Crystal	Symmetry	System	Theory	Remark	Result
gas-phase dissociation NHiPr⁻ → (CH3)2CNH + H⁻	-	parent molecule: isopropylaminyl radical	ωB97M-V//ωB97X-D3(BJ)	not checked against measurements	fragmentation energy at 0 K 0.89 eV
reaction Si2H6* → SiH3SiH2* + H* on Si-terminated CoSi2(111) precovered with 3.6 CO per nm²	-	1.12 nm² cell	harmonic transition-state theory on optB88-vdW//rev-vdW-DF2	the same calculation in rev-vdW-DF2 missed its lab check on clean surfaces' barriers	log10 of the forward rate coefficient in s⁻¹ at 200 °C 5.3; log10 of the forward rate coefficient in s⁻¹ at 300 °C 6.4; log10 of the forward rate coefficient in s⁻¹ at 400 °C 7.1; log10 of the reverse rate constant in s⁻¹ at 300 °C, per site at unit coverages 3.8; decadic logarithm of the reactive sticking coefficient at 300 °C in the absence of blocking by the layer -4.7
borophosphosilicate glass with three B and two P to 14 Si (modelled as Si28B6P4O75)	-	one Ne atom, at one cell's bottleneck, in a ring of 7 Si, 1 B, 3 P and 11 O atoms, centred 2.42 Å from the nearest atom of the undisturbed glass, closest contact Ne to O 2.53 Å, at the transition state	r2SCAN+rVV10	the glass is a bond-switching model	Bader charge on Ne -0.02 e; max. glass-atom displacement 0.29 Å; host strain energy 0.07 eV
fully passivated Ge(100)-2×1 with one OH on each dimer atom along one side of the row and one H on each along the other	-	band of the Ge-O stretch of OH bonded to Ge (3 modes per cell) at the reacting site before the step O-H* + SiMe3(NMe2) → O-SiMe3* + HNMe2, 1.3 nm² cell	rev-vdW-DF2	not checked against measurements	IR band intensity per simulation cell (electric field along the surface normal) 74 km/mol
the aqueous reaction HCl + In(OH)2(NHInF(OH)(H2O))(H2O) → In(OH)2(NH2)(H2O) + InFCl(OH)(H2O)	-	undissociated molecules at 1 mol/L in pure water, no explicit solvent	ωB97M-V/SMD//B3LYP-D4	checked against only a few measurements	change in Gibbs energy on reaction at 25 °C -78.8 kJ/mol; electronic energy difference ΔEel (products minus reactants) -68.7 kJ/mol
zincblende GaSb	F-43m	Si on the Sb site, charge -1, no free-carrier scattering, 1e20 defects/cm³	HSE06 (partly with r2SCAN force constants) + T-matrix and Boltzmann transport	the same calculation in r2SCAN missed its lab check on dopants that give free carriers; the defect's scattering is probably a little low	kL (T = 300 K, boundary scattering length 20 nm) 4.07 W/m-K; kL (T = 300 K, boundary scattering length 100 nm) 8.92 W/m-K; kL (T = 300 K, boundary scattering length 1000 nm) 18.6 W/m-K
O_i near the a-HfO2/a-InGaZn4O7 interface	-	0.5 Å into the amorphous InGaZn4O7 from interface 1, bonded to 1 Ga + 1 Hf + 1 O at charge 0, bonded to 1 Ga + 1 Hf + 2 Zn at charge -2	DFT-r2SCAN	one site in one model; the glass itself may hold the carrier; the same calculation in HSE06 missed its lab check	0/-2 trap level above the valence band edge of amorphous InGaZn4O7 0.98 eV
C	Fd-3m	Mo on C's site, charge +1, 1 unpaired electron	PBEsol (partly with r2SCAN force constants) + T-matrix	not checked against measurements; leaves out scattering by the defect's spin or reorientation; rough, as its electronic state depends on the k-points; sensitive to a small gap between the defect's levels	resonance frequency for phonon scattering 2.9 THz
Ge-H oxidation of Ge(GeH3)2F-H (Ge cluster model) by H2O2(aq)	-	3 further explicit waters, etchant at 1 mol/L, multistep oxidation	LC-ωPBE-D3(BJ)/SMD//B3LYP-D4	this method missed its lab check; the change with temperature is unreliable; ωB97M-V's barriers for Ge and SiGe are far above those from measured etch rates	log10(k_Eyring/s⁻¹) per bond at 80 °C with 1 mol/L etchant -12.9
the Si adatom on Si-terminated C40 TaSi2(10-11)	-	top atoms shifted to the lowest form found in the cut's own cell	PBEsol + transition-state theory with r2SCAN vibrations	the same calculation in r2SCAN missed its lab check on pure metals' adatoms	decimal logarithm of the defect diffusivity in cm²/s for surface migration along [010] at 300 °C -7.0
gas-phase dissociative electron attachment e⁻ + InMe2(nPr) → InMe2⁻ + nPr	-	-	CCSD(T)//ωB97X-D3(BJ)	not checked against measurements	thermochemical threshold at 0 K 1.26 eV
hydroxylated m-ZrO2(-111) with 4.5 bridging OH/nm²	-	reaction Hf(NEtMe)4 → Hf(NEtMe)3* + NEtMe* (with further changes of bonds; Hf(NEtMe)4 = tetrakis(ethylmethylamido)hafnium), 1.33 nm² cell, gas at 10 Pa	transition-state theory on rev-vdW-DF2//r2SCAN+rVV10	this method missed its lab check on sticking probabilities; a higher saddle may lie on the way; an upper limit; no saddle was found	log10 of the reaction probability per surface collision at 250 °C 0.0
isolated MgO(110) slab of 10 cation planes built from the B1 (Fm-3m) phase	-	bare	r2SCAN+rVV10	not checked against measurements	mean cation–anion bond length in cation layer 1 (numbered from the surface, average of the two faces) 2.039 Å; mean cation–anion bond length in cation layer 2 (numbered from the surface, average of the two faces) 2.077 Å; mean cation–anion bond length in cation layer 3 (numbered from the surface, average of the two faces) 2.096 Å; mean cation–anion bond length in cation layer 4 (numbered from the surface, average of the two faces) 2.093 Å; mean cation–anion bond length in cation layer 5 (numbered from the surface, average of the two faces) 2.094 Å
CH3C(CH2)(CH3)N* → CH3C(CH2)CH3* + N* on the Al-terminated Al3Ta(110) surface	-	-	r2SCAN+rVV10//rev-vdW-DF2	not checked against measurements	reaction energy at infinite separation of the adsorbed species 0.37 eV
reaction MoO(acac)2(OH)* + H* → MoO(acac)2* + H2O* on Mo(110)	-	acac: acetylacetonate	r2SCAN+rVV10//rev-vdW-DF2	this method puts whole depositions too far uphill	reaction energy at infinite separation of the adsorbed species 0.89 eV
O in place of one Ir atom 3.8 Å below the Ir(100) surface	-	O relaxes off the site	RPBE on rescaled rev-vdW-DF2 geometries	the same calculation in rev-vdW-DF2 missed its lab check on pure metals; the real surface reconstructs, unlike this one	O-for-Ir substitutional energy with μ(O) = E(H2O, gas) − E(H2, gas) and μ(Ir) = E(solid Ir) per atom 4.58 eV